Calculated properties

[PET-OMat-S (machine-learned potential)] WTa2V3C3 (space group P3m1, #156): formation energy = -0.5 eV/atom
[DFT-PBEsol] KRbAsOF5 (space group Imm2, #44): formation energy = -2.4 eV/atom
[MS2] Cu2CdGeSeSTe2 (space group Cm) (remark: doubtful: it includes the strain energy of another functional's geometry): formation energy = -0.2 eV/atom
[DFT (LDA)] SrCaNCl (space group R-3m, #166) (remark: doubtful: it includes the strain energy of another functional's geometry): formation energy = -1.8 eV/atom
[PET-OMat-S (machine-learned potential)] ZrPtGa (space group P63/mmc): formation energy = -0.9 eV/atom
[rev-vdW-DF2] Ba2CuAu (space group R3m, #160): formation energy = -0.4 eV/atom
[r2SCAN-L] FeGaGe (space group F-43m) (remark: doubtful: a missing or small moment may come from starting with too little spin, or none): formation energy = 0.1 eV/atom
[r2SCAN+D3(BJ)-ATM] Rb2NaInI4 (space group P2/m, #10) (remark: doubtful: it includes the strain energy of another functional's geometry): formation energy = -1.5 eV/atom
[DFT (LDA)] Cs2Pd2PtSe4 (space group Fmmm, #69) (remark: doubtful: it includes the strain energy of another functional's geometry): formation energy = -0.7 eV/atom
[revTPSS] Ga2Al4N3As3 (space group Pmm2, #25) (remark: doubtful: it includes the strain energy of another functional's geometry): formation energy = -0.5 eV/atom
[optB88-vdW] HfTiMoZn (space group P4mm, #99): formation energy = -0.2 eV/atom
[DFT-r2SCAN] Hf5InPt4 (space group C2/m, #12): formation energy = -0.8 eV/atom
[DFT-r2SCAN] IrPtSn4 (space group P4/mmm, #123): formation energy = -0.4 eV/atom
[DFT (LDA)] Na2LiAu3C6 (space group R32): formation energy = 0.5 eV/atom
[MACE-MPA-0 (machine-learned potential)] CsRbK2CuAs2 (space group R3m, #160): formation energy = -0.4 eV/atom
[DFT-r2SCAN] CaPb4Se3S2 (space group Cm, #8): formation energy = -1.0 eV/atom